DFT results

Formula, Symmetry, System, Method, Result, experimental value
TiNbSi, "I4mm, No. 107", -, r²SCAN, mass per unit volume 5.893 g/cc; average nearest-neighbor distance 2.725 Å; unit-cell edge length a 3.352 Å; cell parameter along the c axis 8.472 Å; mean bond length between the Si site and its 12 nearest neighbours 2.860 Å, -
HfSiO4, F-43m, -, HSE06, mass per unit volume 3.289 g/cc; average nearest-neighbor distance 1.669 Å; unit-cell edge length a 8.175 Å; mean bond length between the Hf site and its 4 nearest neighbours 1.922 Å, "HfSiO4 (hafnon, I41/amd): density 6.97 g/cm³ (calculated from X-ray cell, synthetic)"
cadmium metasilicate, "R-3, No. 148", -, r²SCAN, mass per unit volume 6.054 g/cc; average nearest-neighbor distance 1.864 Å; unit-cell edge length a 4.875 Å; cell parameter along the c axis 15.07 Å; mean bond length between the Si site and its 6 nearest neighbours 1.804 Å, CdSiO3 (rhombic): density 4.93 g/cm³
TlNaCu2Se2, "P-3m1, No. 164", -, r²SCAN, mass per unit volume 6.499 g/cc; average nearest-neighbor distance 2.654 Å; unit-cell edge length a 4.103 Å; mean bond length between the Tl site and its 12 nearest neighbours 3.384 Å, -
Hf2NbSe6, R-3, -, r²SCAN+D3(BJ), mass per unit volume 7.123 g/cc; average nearest-neighbor distance 2.627 Å; unit-cell edge length a 6.335 Å; cell parameter along the c axis 18.59 Å; mean bond length between the Nb site and its 6 nearest neighbours 2.619 Å, -
Na2HfSO6, "R-3, No. 148", -, HSE06, mass per unit volume 5.856 g/cc; average nearest-neighbor distance 1.849 Å; unit-cell edge length a 5.210 Å; cell parameter along the c axis 12.76 Å; mean bond length between the S site and its 6 nearest neighbours 1.653 Å, -
TiRuFeGe, "F-43m, No. 216", uniaxial [001] strain of +1.5%, HSE06, mass per unit volume 8.948 g/cc; average nearest-neighbor distance 2.557 Å; minimum first-shell coordination distance d_min of Ge 2.557 Å; distance from Ge to its farthest first-shell neighbor 2.557 Å; average Poisson strain -0.378 %, -
Cs2BaSrF6, "Fm-3m, No. 225", -, r²SCAN, mass per unit volume 4.246 g/cc; average nearest-neighbor distance 2.612 Å; unit-cell edge length a 9.817 Å; average nearest-neighbor distance around Cs (CN = 12) 3.472 Å, -
Co3In2B2, "Cmmm, No. 65", -, r²SCAN, mass per unit volume 8.545 g/cc; average nearest-neighbor distance 2.238 Å; unit-cell edge length a 3.005 Å; unit-cell parameter b 19.27 Å; cell parameter along the c axis 2.873 Å; mean bond length between the In site and its 14 nearest neighbours 2.880 Å, -
KNaAl2Po3Te, "C2, No. 5", -, HSE06, mass per unit volume 5.503 g/cc; average nearest-neighbor distance 2.902 Å; unit-cell edge length a 7.042 Å; unit-cell parameter b 12.24 Å; cell parameter along the c axis 7.008 Å; angle β between the conventional lattice vectors a and c 119.6 degrees, -
Ca2S3O3, "C2, No. 5", -, r²SCAN, mass per unit volume 2.680 g/cc; average nearest-neighbor distance 1.858 Å; unit-cell edge length a 6.831 Å; unit-cell parameter b 5.964 Å; cell parameter along the c axis 7.403 Å; angle β between the conventional lattice vectors a and c 112.8 degrees, -
ZnScGaSeS2Te, P1, -, r²SCAN, mass per unit volume 4.066 g/cc; average nearest-neighbor distance 2.386 Å; unit-cell edge length a 5.741 Å; unit-cell parameter b 6.022 Å; cell parameter along the c axis 6.654 Å; average nearest-neighbor distance around Se (CN = 3) 2.487 Å, -
EuAgSn3, "I4mm, No. 107", -, PBEsol, mass per unit volume 7.667 g/cc; average nearest-neighbor distance 2.871 Å; unit-cell edge length a 4.917 Å; cell parameter along the c axis 11.04 Å; mean bond length between the Eu site and its 17 nearest neighbours 3.722 Å, -
CMn2, P-3m1, -, r²SCAN, mass per unit volume 6.482 g/cc; average nearest-neighbor distance 1.985 Å; unit-cell edge length a 2.853 Å; cell parameter along the c axis 4.429 Å; mean bond length between the Mn site and its 3 nearest neighbours 1.985 Å, -
B2 ScPt, Pm-3m, -, PBEsol, mass per unit volume 11.49 g/cc; average nearest-neighbor distance 2.825 Å; average nearest-neighbor distance around Pt (CN = 8) 2.825 Å, -
Ti3MoNi2, "P4/mmm, No. 123", -, r²SCAN, mass per unit volume 6.971 g/cc; average nearest-neighbor distance 2.620 Å; unit-cell edge length a 3.108 Å; cell parameter along the c axis 8.800 Å; mean bond length between the Ni site and its 14 nearest neighbours 2.804 Å, -
Zr7Au, "P4/mmm, No. 123", -, r²SCAN, mass per unit volume 7.919 g/cc; average nearest-neighbor distance 3.016 Å; unit-cell edge length a 6.907 Å; cell parameter along the c axis 3.673 Å; mean radius of the first coordination shell around the zirconium site 3.206 Å, -
BaAu2SnTe2Se2, "C2, No. 5", -, HSE06, mass per unit volume 6.658 g/cc; average nearest-neighbor distance 2.628 Å; unit-cell edge length a 11.07 Å; cell parameter along the c axis 7.095 Å; angle β between the conventional lattice vectors a and c 128.6 degrees; mean bond length between the Te site and its 2 nearest neighbours 2.678 Å, -
TiHf3, "P4/mmm, No. 123", -, PBEsol, mass per unit volume 12.00 g/cc; average nearest-neighbor distance 2.986 Å; unit-cell edge length a 5.112 Å; cell parameter along the c axis 3.089 Å; mean bond length between the Hf site and its 8 nearest neighbours 2.986 Å, -
SnWS2Se2, "Cm, No. 8", -, r²SCAN+rVV10, mass per unit volume 6.385 g/cc; average nearest-neighbor distance 2.486 Å; unit-cell edge length a 12.64 Å; unit-cell parameter b 3.380 Å; cell parameter along the c axis 6.455 Å; angle β between the conventional lattice vectors a and c 98.24 degrees, -
Sr2MnMgO2Se2, "Cm, No. 8", -, r²SCAN, mass per unit volume 4.288 g/cc; average nearest-neighbor distance 2.206 Å; unit-cell edge length a 7.047 Å; unit-cell parameter b 4.072 Å; cell parameter along the c axis 11.99 Å; angle β between the conventional lattice vectors a and c 90.08 degrees, -
LiCa2NSe, "P4/mmm, No. 123", -, r²SCAN, mass per unit volume 3.228 g/cc; average nearest-neighbor distance 2.389 Å; unit-cell edge length a 4.806 Å; cell parameter along the c axis 4.010 Å; mean bond length between the Se site and its 12 nearest neighbours 3.219 Å, -
Au6In, "P4/mmm, No. 123", -, r²SCAN, mass per unit volume 15.88 g/cc; average nearest-neighbor distance 2.822 Å; unit-cell edge length a 4.037 Å; cell parameter along the c axis 8.322 Å; mean bond length between the In site and its 12 nearest neighbours 2.946 Å, -
SrSn2SbAs, "C2/m, No. 12", -, r²SCAN, mass per unit volume 5.684 g/cc; average nearest-neighbor distance 2.920 Å; unit-cell edge length a 18.54 Å; unit-cell parameter b 4.380 Å; cell parameter along the c axis 7.576 Å; angle β between the conventional lattice vectors a and c 97.69 degrees, -